Computed values

chalcopyrite AgGaS2 [I-42d] (+1.6% biaxial strain in the (110) plane, other dimensions held) was studied in HSE, where its mean electron mass equals 0.19 m_e.

VWS3Se [P3m1, no. 156] (under 8 GPa) was studied in HISS, where its net moment equals 0.17 μB/atom.

Within GGA-PBEsol, Pb2HFBr2 [P-4m2, no. 115] (remark: doubtful: it relaxed to a cell whose proportions differ from the given one's by over 8%) is found to have a hole mass (harmonic mean over directions) of 0.481 m_e.

Within GGA-PBEsol, Mg2HgO3 [P2/m, no. 10] (using the Mg2CdO3 cell parameters) is found to have a reflectance at 589 nm of 19.58 %, a refractive index at 589 nm of 2.539, an extinction coefficient at 589 nm of 0.323, a refractive index at 193 nm of 1.699 and an extinction coefficient at 193 nm of 0.782.

GaBPAs [R3m] was studied in r²SCAN (remark: without LO-TO splitting), where its top optical phonon equals 716 cm-1.

CrSbO4 [Cmmm] was studied in HSE, where its net moment equals 0.50 μB/atom.

Within HSE, Sr2AuCuP2 [P-6m2, no. 187] (using the Sr2NiCuP2 cell parameters) is found to have a calculated band gap of 0.00 eV.

W4Se5Te3 [P3m1] (+2% biaxial strain in the (0001) plane) was studied in r2SCAN+D3(BJ), where its volume equals 23.0 Å³/atom.

Within PBEsol+D3(BJ), CdI2-type silicon disulfide (+6.75% [0001]/[1-100] shear strain) is found to have an energy relative to the unstrained cell of 4.136 meV/atom and a shear stress of 1.009 GPa.

SbS3 [P-1] (on the lattice of VS3) was studied in HSE12s, where its calculated band gap equals 0.00 eV.

Within PBEsol+SOC, Al3Mo2Cu [P4/mmm, no. 123] (using the Ti3Mo2Cu cell parameters) is found to have a density of states within about 0.2 eV of the Fermi level of 0.859 states/eV per atom.

Within MACE-MPA-0 (machine-learned potential), Mo5Pt4Mn [P4/mmm] is found to have a bulk modulus of 261 GPa.

TiV5Cr2 [I4/mmm, no. 139] was studied in MACE-MPA-0 (machine-learned potential), where its shear modulus (Hill average) equals 48.00 GPa, its Young's modulus (Hill average) equals 132.7 GPa, its elastic constant C11 equals 293.6 GPa, its elastic constant C12 equals 132.9 GPa, its elastic constant C13 equals 134.7 GPa and its elastic constant C33 equals 293.1 GPa.

Within HSE, NbCuAl [Imma, no. 74] is found to have a density of states within about 0.2 eV of the Fermi level of 0.392 states/eV per atom, a shear modulus (Hill average) of 102.5 GPa, a Young's modulus (Hill average) of 254.6 GPa, a Poisson's ratio (Hill average) of 0.242, a longitudinal speed of sound in a polycrystal of 6.570 km/s and a transverse speed of sound in a polycrystal of 3.834 km/s.

Within SG4, La9Fe2Sn3 [P-3m1, no. 164] is found to have a density of states within about 0.4 eV of the Fermi level of 0.774 states/eV per atom.

Cd5ZnS5Se [Cm, no. 8] was studied in GGA-PBEsol, where its energy of formation equals -0.63 eV/atom.